Calculated properties

aqueous [WO2Cl2(OH)(H2O)]⁻, octahedral, singlet by B3LYP-D4/C-PCM with 12 explicit outer waters -> mean bond length from W to Cl 2.566 Å, mean bond length from W to oxo 1.738 Å, mean bond length from W to hydroxide 1.908 Å, mean bond length from W to water 2.284 Å, number of hydrogen bonds donated to the outer waters 3, number of hydrogen bonds accepted from the outer waters 5